gas-phase dissociative electron attachment e⁻ + Pd(OH)(hfac) → Pd(hfac)⁻ + OH, hfac: hexafluoroacetylacetonato | ωB97M-V//ωB97X-D3(BJ) (remark: not checked against measurements) | reaction threshold energy from thermochemistry at 0 K 0.44 eV
zircon-type ZrSiO₄, Al-F pair (Al_Si–F_O), charge -1, spin 1/2, about Cs symmetry, nucleus: F with 1 Al at 1.74 Å and 2 Zr at 2.25 to 2.36 Å, part of the defect, 2.25 Å from the atom with the most spin | r2SCAN on HSE06 geometries (remark: in a test radical the isotropic part was over 25% off the all-electron value) | isotropic part of the fluorine-19 hyperfine coupling 11.9 MHz | ¹⁹F dipolar hyperfine coupling T (A∥ = A_iso + 2T) 15.5 MHz
initially bare amorphous Al2O3, after adsorbing 2.7 HBr per nm², 1.11 nm² cell | r2SCAN+rVV10 (remark: a rebuilt layer, which a real surface needn't reach; one patch of a glass that a learned potential made) | number of back bonds broken in the simulation cell 1
InAlP₂ (P-4m2, No. 115), Bi replacing Al | DD-RSH-CAM (remark: a charge may not be stable) | q_min (lowest stable charge state) -1 e
fluorinated bixbyite Y2O3(111), with 9.3 F per nm², etch step HCl(g) → Cl (on 1 Y) + H (on 1 O) (HCl splitting its H-Cl bond, starting over Y and O), 1.94 nm² cell | r2SCAN+rVV10 (remark: not checked against measurements; no saddle was found; the surface has many forms, and lower ones may exist) | activation barrier from the start of the path 0.00 eV
amorphous indium gallium zinc oxide with an atomic ratio of In:Ga:Zn = 10:1:1, O atom (bonded to 3 In; to 4 In without the defect; 3.04 Å from the defect) at an O vacancy holding one H (charge +1; as H on metal; the missing O was bonded to 3 In and 1 Ga; nearest metals Ga at 1.9 Å, In at 2.3 Å, In at 2.5 Å, In at 2.8 Å and In at 3.5 Å) | LAK on r2SCAN geometries (remark: such values missed their lab check; a learned potential made the glass) | ¹⁷O quadrupolar coupling constant C_Q 3.16 MHz
AbC CbA-stacked bilayer CdBr₂ with antiparallel layer orientation, stacking written from the bottom layer up, anion sites capitalized | DFT (LDA) (remark: not checked against measurements) | E_tot − E_tot(AbC AcB stacking) 51.30 meV per unit cell | spacing of the atomic planes bounding the van der Waals gap 3.727 Å
the aqueous cleavage of the Si-N bond of Si(NH2)F2-NHSiH3 (a cluster model of silicon nitride) by OH⁻ with N(CH3)4⁺, 3 further explicit waters, etchant at 1 mol/L, its parts already together, associative path | ωB97M-V/C-PCM//B3LYP-D4 (remark: this method missed its lab check) | Gibbs energy change ΔG for forming the prereaction complex from the separated reactants at 25 °C 21.8 kJ/mol | ΔG of the first intermediate (adduct) vs. separated reactants at 25 °C -58.6 kJ/mol | free energy of the hydrogen-transfer transition state TS2 with respect to the isolated reactants at 25 °C 11.5 kJ/mol | free energy of intermediate 2 (an adduct) with respect to the isolated reactants at 25 °C 9.9 kJ/mol | G_rel of the product complex (25 °C, reference: infinitely separated reactants) -73.9 kJ/mol
near-interface Si dangling bond backed by three Si, HfO₂ on Si(001), 0.6 Å into the Si from interface 1, the upper (001) face of Si against HfO2, total charge -1, reaction: Si-H + H in a bond of the channel → bare Si + H2 | DFT-HSE06 (remark: one path at one site in one model; the products have a lower arrangement; this method missed its lab check) | energy of the final state relative to the neutral dangling bond alone, H2 in the gas and an electron at the conduction edge of Si 0.27 eV
unmodified iridium (111), ordered monolayer of the phosphonic acid C12H24F3O3P (R-PO(OH)2 → RPO3H* + ½ H2, R = 12,12,12-trifluorododecyl), 3.93 molecules/nm², 1 per cell | optB88-vdW on rev-vdW-DF2 geometries (remark: this kind of calculation missed its lab check; such changes were mostly too negative; noisy by about 0.05 eV) | work function shift relative to the uncoated surface -1.04 eV
Rh(EtCp)(cod) adsorbed on Rh(111) precovered with 5.7 NH per nm², 1.57 nm² cell, cod: 1,5-cyclooctadiene | r2SCAN+rVV10//rev-vdW-DF2 (remark: the same calculation in rev-vdW-DF2 missed its lab check on clean surfaces; the slab's lower magnetic state isn't used; it binds differently on the clean surface) | weakening of adsorption relative to the clean surface (positive if weaker) 0.70 eV
polar orthorhombic (Pca21) HfO₂ with N on 1.56% of the anion sites and H on 1.56% of the anion sites, zero stress, Hf₃₂O₆₂NH supercell, single domain, axis 1 ∥ long axis, axis 3 ∥ P (fluorite reference) | r2SCAN+rVV10 (remark: not checked against measurements) | piezoelectric coefficient d33 -1.6 pm/V | piezoelectric coefficient d31 -2.4 pm/V | piezoelectric coefficient d32 -2.0 pm/V | piezoelectric coefficient d15 -2.2 pm/V | piezoelectric coefficient d24 6.2 pm/V | effective piezoelectric coefficient d33,f of a clamped film along c -2.94 pm/V